DFT results

Si–O bond cleavage in Si(OSiH₃)(OH)₂-OSiH₃ (SiO₂ cluster model) by HF₂⁻ and NH₄⁺ in aqueous solution, 3 further explicit waters, etchant at 1 mol/L, its parts already together, associative path / ωB97M-V/C-PCM//B3LYP-D4 (remark: this method missed its lab check; in ωB97M-V/SMD it lies below a neighboring minimum, so is no barrier from that side) / Gibbs energy of the second transition state relative to the separated reactants (H transfer, 25 °C): 36.3 kJ/mol / Gibbs energy of the third transition state relative to the separated reactants (Si-O breaks, 25 °C): 40.8 kJ/mol
Si(111) surface with each topmost Si atom bonded to one H atom, etch step (*Si)SiH(OH)2 + HF(g) → *SiH + SiHF(OH)2(g) (HF breaking the last Si-Si back bond), 1.15 nm² cell / transition-state theory on r2SCAN+rVV10 (remark: this method missed its lab check on barriers) / log10 of the rate of crossing the barrier in s⁻¹ (from the gas at 1 Torr, per free site, 25 °C): -13.7 / log10 of the rate of crossing the barrier in s⁻¹ (from the gas at 1 Torr, per free site, 250 °C): -6.9 / log10 of the rate of crossing the barrier in s⁻¹ (from the gas at 1 Torr, per free site, 600 °C): -3.2 / log10 of the rate constant of crossing the barrier in s⁻¹ (from the adsorbed state, 25 °C): -11.2 / log10 of the rate constant of crossing the barrier in s⁻¹ (from the adsorbed state, 250 °C): -1.1 / log10 of the rate constant of crossing the barrier in s⁻¹ (from the adsorbed state, 600 °C): 4.3
the reaction Mo((CH3)3CN)2* → Mo((CH3)3CN)* + (CH3)3CN* on Si-terminated tetragonal MoSi2(112) / rev-vdW-DF2 (remark: the saddle has no imaginary mode on a rigid slab; a much lower path may exist) / Mo-N distance in the transition state (breaking bond): 2.51 Å / net Bader charge on the adsorbate in the transition state: -1.90 e / zero-point correction to the forward barrier: -0.02 eV
reaction Rh(acac)(cod)* → Rh(cod)* + acac* on Rh(111), acac: acetylacetonate, cod: 1,5-cyclooctadiene / RPBE//rev-vdW-DF2 / energy of the transition state relative to the gas-phase reactant: 0.59 eV
a-InZnO (In:Zn = 1:3), 81 O atoms, defect-free, quenched sample 4 / LAK on r2SCAN geometries (remark: such values missed their lab check; a learned potential made the glass) / mean size of the quadrupole coupling C_Q of ¹⁷O (over all): 2.25 MHz / mean size of the quadrupole coupling C_Q of ¹⁷O (over the 6 bonded to 3 metals): 3.38 MHz / mean size of the quadrupole coupling C_Q of ¹⁷O (over the 71 bonded to 4 metals): 2.18 MHz / mean size of the quadrupole coupling C_Q of ¹⁷O (over the 4 bonded to 5 metals): 1.83 MHz
single Ir_ad on clean W₂N(001) (β-Mo₂N type, tetragonal) / r2SCAN+rVV10 (remark: this method missed its lab check on metal adatoms; the adatom is metastable, as it's lower once it enters or rearranges the surface; the slab's magnetism may be an artefact; the surface is metastable, as it has a lower form) / adsorption energy from the free atom (negative if bound): -7.005 eV
the gas-phase reaction MoCl5 + SiF(OH)(OSiH3)2 → Mo(OSiF(OSiH3)2)Cl4 + HCl, second reactant: a molecular model of a silanol beside a fluoride; surface modeled: silica / PBE0-D3(BJ)//ωB97X-D3(BJ) (remark: not checked against measurements) / reaction enthalpy at 298 K: -35.0 kJ/mol
the first intermediate in the aqueous cleavage of the Si-O bond of Si(CH3)(OH)2-OSiH3 (a cluster model of a low-k organosilicate) by HF with H3PO4, 3 further explicit waters, etchant at 1 mol/L, its parts already together, associative path; at this point: adduct / ωB97M-V/SMD//B3LYP-D4 / Si-O Wiberg bond order (bond to the leaving group): 0.49 / intrinsic atomic orbital charge on the central Si: 1.81 e / intrinsic atomic orbital charge on the leaving O: -0.99 e / Si-F Wiberg bond order (new bond): 0.42
gas-phase dissociative ionization e⁻ + Ga(NHMe) → Ga + NHMe⁺ (rearranged) + 2 e⁻ / r2SCAN-D4//ωB97X-D3(BJ) (remark: not checked against measurements) / thermochemical threshold energy at 0 K: 9.40 eV
O₂ adsorbed on the Al-terminated (110) surface of γ-TiAl / RPBE//rev-vdW-DF2 (remark: the same calculation in rev-vdW-DF2 missed its lab check; a stray imaginary mode, so a lower structure may lie near; some starts fell apart, so it may be short-lived) / adsorption energy (negative if bound): -1.49 eV / formation energy (against H2O(g) and H2(g)): 3.23 eV
a-InGaO (In:Ga = 1:2), O atom (bonded to 2 In and 1 Ga; 3.17 Å from the defect) at an O vacancy (charge 0; the missing O was bonded to 1 In and 2 Ga; nearest metals Ga at 1.4 Å, Ga at 2.0 Å, In at 2.1 Å, Ga at 3.4 Å and Ga at 3.4 Å) / LAK on r2SCAN geometries (remark: such values missed their lab check; a learned potential made the glass) / quadrupole coupling C_Q of ¹⁷O: 4.86 MHz
TaF₅/α-quartz SiO₂(0001), geminal silanol density 9.7 nm⁻², coverage 0.70 per nm², intact / rev-vdW-DF2//r2SCAN+rVV10 (remark: the same calculation in r2SCAN+rVV10 missed its lab check; counts from the monomer, though the vapour can be largely dimers) / adsorption energy (negative if bound): -1.01 eV
rhombohedral LaAlO3 (R-3c), Mg on Al's site, in its lowest form at each charge / HSE (remark: rough, as the host's stress is far from linear; not checked against measurements) / lowest principal value of the elastic dipole (positive if it expands the crystal) (charge -1, Fermi level at the valence band top): 8.6 eV / middle principal value of the elastic dipole (positive if it expands the crystal) (charge -1, Fermi level at the valence band top): 9.5 eV / highest principal value of the elastic dipole (positive if it expands the crystal) (charge -1, Fermi level at the valence band top): 9.5 eV
N₂O on W(110) / RPBE//rev-vdW-DF2 (remark: the same calculation in rev-vdW-DF2 missed its lab check on binding energies; some starts fell apart, so it may be short-lived) / harmonic free energy of adsorption at 10 Pa (200 °C): 0.82 eV / harmonic free energy of adsorption at 10 Pa (300 °C): 1.03 eV / harmonic free energy of adsorption at 10 Pa (400 °C): 1.25 eV
Ta substituting for Al at the Σ5 (310)[001] symmetric tilt grain boundary in CsCl-type RuAl, one solute atom per 0.84 nm² / RPBE (remark: not checked against measurements) / segregation energy from a substitutional site in bulk RuAl (negative if bound) (most stable site): 0.28 eV
Co substituting for Al at the (211) twin boundary in θ-CuAl2, 1.36 solute atoms per nm² / LDA + Landauer transport (remark: the same calculation in r2SCAN missed its lab check on pure metals' clean boundaries; may include another fault beside the boundary; what a magnetic solute adds depends strongly on the functional; the functionals differ on the solute's moment; may not be converged; its magnetic state is unsure) / specific resistance of one spin channel alone (spin up): 2.05 fΩ m² / specific resistance of one spin channel alone (spin down): 2.05 fΩ m²
a-Si₃N₄ with 4.3 NH₂/nm² and 4.3 NH/nm², MoOF4 adsorbed on a full inhibitor layer of acetylacetone (enol) (bound by Hacac + NH2* → C5H7O2* + NH3; 3.4 per nm²), 1.16 nm² cell / optB88-vdW//r2SCAN+rVV10 (remark: not checked against measurements; one patch of a glass that a learned potential made; the slab has a lower form) / molecular adsorption energy (negative if bound): -1.28 eV
the reactant complex of the gas-phase ligand exchange CuCl + BH3 → CuH + BH2Cl, singlet / ωB97M-V//ωB97X-D3(BJ) (remark: not checked against measurements) / enthalpy at 298 K relative to the separated reactants: -99.1 kJ/mol
gaseous CuCp(NCMe), name: (acetonitrile)(cyclopentadienyl)copper / PBE0-D3(BJ)//ωB97X-D3(BJ) (remark: not checked against measurements) / vertical ionization energy: 6.71 eV / adiabatic ionization energy: 6.59 eV / adiabatic electron affinity (the anion is rearranged): 0.15 eV / anion vertical detachment energy (the anion is rearranged): 1.32 eV
SiO₂ on the basal planes of 4H-SiC, Si atom (bonded to 4 C at 1.89 Å; 3.6 Å from the defect's centre; 5.7 Å into the 4H-SiC from the interface at the Si face (0001) of 4H-SiC) at interstitial H (charge -1; 2.5 Å into the 4H-SiC from the interface at the Si face (0001) of 4H-SiC) in a stack / PBEsol ΔSCF on HSE06 geometries (remark: atoms' shifts narrowly missed their lab check; one small model of the interface; the frozen core made Si's shifts 12% too large in test molecules) / core-level Si 2p binding-energy shift (relative to the mean line inside the 4H-SiC without the defect): -0.33 eV / initial-state part of the Si 2p shift (relative to the mean line inside the 4H-SiC without the defect): -0.33 eV / final-state (screening) part of the Si 2p shift (relative to the mean line inside the 4H-SiC without the defect): 0.00 eV
Ru (ruthenium) (P6₃/mmc, No. 194), step running along [12̄10] that results from misorientation towards (101̄0) on the (101̄1) surface, unreconstructed, terrace ending in a close pair of planes, one layer high, from the vicinal (40-43) surface with terraces 18.2 Å wide, second lowest-energy edge termination in PBEsol, whose least coordinated atom is Ru with 6 neighbours, mean over the Ru atoms with 9 neighbours within 3.15 Å / GGA-PBEsol / outward displacement from the bulk site (normal to the vicinal surface): -0.06 Å / mean change in its bond lengths from the bulk: -1.1 % / centre of its occupied d states (relative to the Fermi level): -2.75 eV
Cu_6/ZnO(101̄0) (wurtzite, bare surface), lowest heaped or upright form / r2SCAN+rVV10 / shortest Cu-Cu distance within the cluster: 2.30 Å / shortest distance to a surface O atom: 1.90 Å / net Bader charge on the cluster: 0.76 e / net Hirshfeld spin moment on the cluster: 0.0 μB / adhesion energy against the free cluster frozen in this shape (positive if bound): 7.45 eV
Ga₂O₃ in the amorphous phase, O atom (bonded to 3 Ga; 2.58 Å from the defect) at an O vacancy holding two H (charge 0; as two H on metals; the missing O was bonded to 3 Ga; nearest metals Ga at 1.6 Å, Ga at 1.8 Å, Ga at 2.7 Å, Ga at 2.8 Å and Ga at 3.4 Å) / HSE06 on r2SCAN geometries (remark: such values missed their lab check; a learned potential made the glass) / quadrupole coupling C_Q of ¹⁷O: 6.86 MHz
aqueous [Sn(NH3)(OH)(H2O)3]⁺, roughly square pyramidal, singlet / B3LYP-D4/C-PCM with no outer waters / O-H bond length of the most positive H: 0.972 Å / zero-point energy: 314.5 kJ/mol / coordination number of Sn: 5
a free-standing (100) film of 8 cation layers cut from tetragonal (P42/nmc) HfO2, indexed on a 3.6 × 3.6 × 5.2 Å cell, with 3 NH3 taken up on each face per 37 Å² cell / r2SCAN+rVV10 (remark: not checked against measurements; some molecules are loosely bound and turn easily; sensitive to the arrangement of H) / effective coordination number in cation layer 1 (counted from the face with the higher vacuum level): 6.3 / effective coordination number in cation layer 2 (counted from the face with the higher vacuum level): 7.0 / effective coordination number in cation layer 3 (counted from the face with the higher vacuum level): 6.8 / effective coordination number in cation layer 4 (counted from the face with the higher vacuum level): 6.8 / effective coordination number in cation layer 5 (counted from the face with the higher vacuum level): 6.8 / effective coordination number in cation layer 6 (counted from the face with the higher vacuum level): 6.6
one adsorbed Ir atom at an A-type step (square microfacet) of Ir(111) with an alternating Ir–Mg step edge / transition-state theory on PBEsol with r2SCAN+rVV10's prefactor (remark: the same calculation in r2SCAN+rVV10 missed its lab check on barriers; the adatom is metastable, as it's lower once it enters or rearranges the surface; the added element's arrangement is assumed) / rate per path of hopping on the terrace (25 °C): 790 s⁻¹ / rate per path of hopping on the terrace (100 °C): 65000 s⁻¹ / rate per path of hopping on the terrace (250 °C): 9.9e+06 s⁻¹ / rate per path of hopping on the terrace (400 °C): 1.6e+08 s⁻¹
CCHCO(a) → CHC(a) + CO(a) on the molybdenum (110) surface / non-spin-polarized r2SCAN+rVV10//rev-vdW-DF2 in VASP (remark: the same calculation in rev-vdW-DF2 missed its lab check; these minima needn't be the lowest) / forward barrier from the local minimum just before the transition state: 0.753 eV / reverse barrier from the local minimum just after the transition state: 1.050 eV
3C-silicon carbide, Sc_C, charge +1, Sc relaxed off the site, like an interstitial beside a vacancy, no free-carrier scattering, 1e20 defects/cm³ / PBEsol (partly with r2SCAN force constants) + T-matrix and Boltzmann transport (remark: the same calculation in r2SCAN missed its lab check on dopants that give free carriers; the defect's scattering is probably a little low; from a small supercell, whose images affect the defect strongly) / mean phonon-defect scattering rate from the force-constant change alone (2 THz): 0.53 ns⁻¹ / mean phonon-defect scattering rate from the force-constant change alone (3 THz): 3.4 ns⁻¹ / mean phonon-defect scattering rate from the force-constant change alone (4 THz): 16 ns⁻¹ / mean phonon-defect scattering rate from the force-constant change alone (6 THz): 260 ns⁻¹ / mean phonon-defect scattering rate from the force-constant change alone (8 THz): 210 ns⁻¹ / mean phonon-defect scattering rate from the force-constant change alone (12 THz): 220 ns⁻¹
gas-phase dissociative electron attachment e⁻ + IrH(chd) → Ir(chd) + H⁻, chd: 1,3-cyclohexadiene / ωB97M-V//ωB97X-D3(BJ) (remark: not checked against measurements) / thermochemical threshold energy at 0 K: 3.05 eV
gaseous MoMeF, name: fluoro(methyl)molybdenum / binary-encounter-Bethe (BEB) theory on Hartree-Fock orbitals with an ωB97M-V threshold (remark: not checked against measurements; Hartree-Fock's electronic state may differ from DFT's) / total electron-impact ionization cross section at 10 eV: 0.238 Å² / total electron-impact ionization cross section at 12 eV: 0.656 Å² / total electron-impact ionization cross section at 15 eV: 1.56 Å² / total electron-impact ionization cross section at 20 eV: 3.51 Å² / total electron-impact ionization cross section at 30 eV: 6.19 Å² / total electron-impact ionization cross section at 50 eV: 8.35 Å²
gas-phase reaction Ru(EtCp)Me(CO)2 → Ru(EtCp)(CO)2 + Me / PBE0-D3(BJ) (remark: not checked against measurements) / bond dissociation enthalpy at 298 K: 226.1 kJ/mol / reaction entropy at 298 K and 1 bar: 169 J/(mol K)
atomic bromine overlayer on the silicon-terminated (021) face of C49-TiSi₂ (unit cell with a < c < b), 1.36 nm² cell / r2SCAN+rVV10//rev-vdW-DF2 (remark: not checked against measurements) / mean formation energy per adsorbate (0.7 per nm², against Br2(g)): -2.23 eV / mean formation energy per adsorbate (3.7 per nm², against Br2(g)): -2.16 eV / mean formation energy per adsorbate (5.2 per nm², against Br2(g)): -2.09 eV / mean formation energy per adsorbate (7.4 per nm², against Br2(g)): -1.96 eV